{"compound": "SmTiO₃Cl", "space_group": "#12", "system": "hole carriers", "method": "r2SCAN + spin-orbit coupling", "Seebeck coefficient at 600 K (doping 1e+18 per cm³) [μV/K]": 840, "Seebeck coefficient at 600 K (doping 1e+19 per cm³) [μV/K]": 641, "Seebeck coefficient at 600 K (doping 1e+20 per cm³) [μV/K]": 443, "Seebeck coefficient at 600 K (doping 1e+21 per cm³) [μV/K]": 243}
{"compound": "Bi₂O₂Se", "space_group": "#15", "system": "hole carriers", "method": "r2SCAN + spin-orbit coupling", "remark": "The undoped crystal's own electrons and holes change the coefficient by 10 μV/K or more up to 10¹⁸ per cm³ at 900 K, and the second set's often at heavier doping and lower temperature too. Those values hang on the gap, and on giving electrons and holes the same relaxation time. r2SCAN usually makes a gap too narrow. HSE06 gives these bands a gap of 1.41 eV", "Seebeck coefficient at 600 K (doping 1e+18 per cm³) [μV/K]": 763, "Seebeck coefficient at 600 K (doping 1e+19 per cm³) [μV/K]": 565, "Seebeck coefficient at 600 K (doping 1e+20 per cm³) [μV/K]": 368, "Seebeck coefficient at 600 K (doping 1e+21 per cm³) [μV/K]": 180}
{"compound": "Ta2Rh2GaSb", "space_group": "I-42d", "system": "holes", "method": "r2SCAN + spin-orbit coupling", "remark": "The undoped crystal's own electrons and holes change the coefficient by 10 μV/K or more up to 10¹⁹ per cm³ at 900 K, and the second set's often at heavier doping and lower temperature too. Those values, of which some even have their sign reversed, hang on the gap, and on giving electrons and holes the same relaxation time. HSE06 gives these bands a gap of 1.27 eV", "Seebeck coefficient at 600 K (doping 1e+18 per cm³) [μV/K]": 672, "Seebeck coefficient at 600 K (doping 1e+19 per cm³) [μV/K]": 477, "Seebeck coefficient at 600 K (doping 1e+20 per cm³) [μV/K]": 292, "Seebeck coefficient at 600 K (doping 1e+21 per cm³) [μV/K]": 164}
{"compound": "CaSbAsO6", "space_group": "P-31c", "system": "electrons", "method": "HSE06 + spin-orbit coupling", "Seebeck coefficient at 600 K (doping 1e+18 per cm³) [μV/K]": -477, "Seebeck coefficient at 600 K (doping 1e+19 per cm³) [μV/K]": -283, "Seebeck coefficient at 600 K (doping 1e+20 per cm³) [μV/K]": -114}
{"compound": "KY(BH₄)₄", "space_group": "#63", "system": "CB electrons", "method": "r2SCAN + spin-orbit coupling", "Seebeck coefficient at 600 K (doping 1e+18 per cm³) [μV/K]": -691, "Seebeck coefficient at 600 K (doping 1e+19 per cm³) [μV/K]": -493, "Seebeck coefficient at 600 K (doping 1e+20 per cm³) [μV/K]": -296, "Seebeck coefficient at 600 K (doping 1e+21 per cm³) [μV/K]": -111}
{"compound": "SrBi₂Ta₂O₉", "space_group": "#41", "system": "CB electrons", "method": "r2SCAN + spin-orbit coupling", "Seebeck coefficient at 600 K (doping 1e+18 per cm³) [μV/K]": -562, "Seebeck coefficient at 600 K (doping 1e+19 per cm³) [μV/K]": -365, "Seebeck coefficient at 600 K (doping 1e+20 per cm³) [μV/K]": -184, "Seebeck coefficient at 600 K (doping 1e+21 per cm³) [μV/K]": -65}
{"compound": "paracelsian (BaAl₂Si₂O₈)", "system": "hole carriers", "method": "HSE06 + spin-orbit coupling", "remark": "The holes are so heavy that they may hop rather than move in bands, which the calculation assumes", "Seebeck coefficient at 600 K (doping 1e+18 per cm³) [μV/K]": 838, "Seebeck coefficient at 600 K (doping 1e+19 per cm³) [μV/K]": 639, "Seebeck coefficient at 600 K (doping 1e+20 per cm³) [μV/K]": 441, "Seebeck coefficient at 600 K (doping 1e+21 per cm³) [μV/K]": 244}
{"compound": "InAl₂As₃", "space_group": "#9", "system": "CB electrons", "method": "HSE06 + spin-orbit coupling", "Seebeck coefficient at 600 K (doping 1e+18 per cm³) [μV/K]": -536, "Seebeck coefficient at 600 K (doping 1e+19 per cm³) [μV/K]": -344, "Seebeck coefficient at 600 K (doping 1e+20 per cm³) [μV/K]": -176, "Seebeck coefficient at 600 K (doping 1e+21 per cm³) [μV/K]": -78}
{"compound": "Sr3Al2As4", "space_group": "C2/c", "system": "electrons", "method": "HSE06 + spin-orbit coupling", "Seebeck coefficient at 600 K (doping 1e+18 per cm³) [μV/K]": -625, "Seebeck coefficient at 600 K (doping 1e+19 per cm³) [μV/K]": -428, "Seebeck coefficient at 600 K (doping 1e+20 per cm³) [μV/K]": -244, "Seebeck coefficient at 600 K (doping 1e+21 per cm³) [μV/K]": -102}
{"compound": "PrRh₃C", "space_group": "#221", "system": "hole carriers", "method": "r2SCAN + spin-orbit coupling", "remark": "The undoped crystal's own electrons and holes change the coefficient by 10 μV/K or more up to 10²¹ per cm³ at 300 K, up to 10²¹ at 600 K and up to 10²¹ at 900 K, and the second set's often at heavier doping and lower temperature too. Those values, of which some even have their sign reversed, hang on the overlap, and on giving electrons and holes the same relaxation time. r2SCAN can close a real gap. In the DFT code and without spin-orbit coupling, HSE06 gives these bands no gap", "Seebeck coefficient at 600 K (doping 1e+18 per cm³) [μV/K]": -11, "Seebeck coefficient at 600 K (doping 1e+19 per cm³) [μV/K]": -11, "Seebeck coefficient at 600 K (doping 1e+20 per cm³) [μV/K]": -11, "Seebeck coefficient at 600 K (doping 1e+21 per cm³) [μV/K]": -5}
{"compound": "K₃BaCu₇S₆", "space_group": "#12", "system": "CB electrons", "method": "HSE06 + spin-orbit coupling", "Seebeck coefficient at 600 K (doping 1e+18 per cm³) [μV/K]": -561, "Seebeck coefficient at 600 K (doping 1e+19 per cm³) [μV/K]": -363, "Seebeck coefficient at 600 K (doping 1e+20 per cm³) [μV/K]": -167, "Seebeck coefficient at 600 K (doping 1e+21 per cm³) [μV/K]": -28}
{"compound": "Ca₃UO₆", "space_group": "#148", "system": "hole carriers", "method": "HSE06 + spin-orbit coupling", "Seebeck coefficient at 600 K (doping 1e+18 per cm³) [μV/K]": 730, "Seebeck coefficient at 600 K (doping 1e+19 per cm³) [μV/K]": 532, "Seebeck coefficient at 600 K (doping 1e+20 per cm³) [μV/K]": 336, "Seebeck coefficient at 600 K (doping 1e+21 per cm³) [μV/K]": 152}
{"compound": "BaTe", "space_group": "#221", "system": "hole carriers", "method": "r2SCAN + spin-orbit coupling", "remark": "The undoped crystal's own electrons and holes change the coefficient by 10 μV/K or more up to 10¹⁸ per cm³ at 900 K, and the second set's often at heavier doping and lower temperature too. Those values hang on the gap, and on giving electrons and holes the same relaxation time. r2SCAN usually makes a gap too narrow. HSE06 gives these bands a gap of 1.42 eV", "Seebeck coefficient at 600 K (doping 1e+18 per cm³) [μV/K]": 602, "Seebeck coefficient at 600 K (doping 1e+19 per cm³) [μV/K]": 405, "Seebeck coefficient at 600 K (doping 1e+20 per cm³) [μV/K]": 221, "Seebeck coefficient at 600 K (doping 1e+21 per cm³) [μV/K]": 91}
{"compound": "Li₂CeN₂", "space_group": "#164", "system": "hole carriers", "method": "HSE06 + spin-orbit coupling", "Seebeck coefficient at 600 K (doping 1e+18 per cm³) [μV/K]": 681, "Seebeck coefficient at 600 K (doping 1e+19 per cm³) [μV/K]": 484, "Seebeck coefficient at 600 K (doping 1e+20 per cm³) [μV/K]": 294, "Seebeck coefficient at 600 K (doping 1e+21 per cm³) [μV/K]": 154}
{"compound": "HfTi₂Ni₄Sb₄", "space_group": "#121", "system": "CB electrons", "method": "r2SCAN + spin-orbit coupling", "remark": "The undoped crystal's own electrons and holes change the coefficient by 10 μV/K or more up to 10¹⁸ per cm³ at 600 K and up to 10¹⁹ at 900 K, and the second set's often at heavier doping and lower temperature too. Those values hang on the gap, and on giving electrons and holes the same relaxation time. HSE06 gives these bands a gap of 0.88 eV", "Seebeck coefficient at 600 K (doping 1e+18 per cm³) [μV/K]": -618, "Seebeck coefficient at 600 K (doping 1e+19 per cm³) [μV/K]": -492, "Seebeck coefficient at 600 K (doping 1e+20 per cm³) [μV/K]": -298, "Seebeck coefficient at 600 K (doping 1e+21 per cm³) [μV/K]": -124}
{"compound": "Na2LiAlP2", "space_group": "Cmce", "system": "holes", "method": "HSE06 + spin-orbit coupling", "Seebeck coefficient at 600 K (doping 1e+18 per cm³) [μV/K]": 716, "Seebeck coefficient at 600 K (doping 1e+19 per cm³) [μV/K]": 518, "Seebeck coefficient at 600 K (doping 1e+20 per cm³) [μV/K]": 321, "Seebeck coefficient at 600 K (doping 1e+21 per cm³) [μV/K]": 133}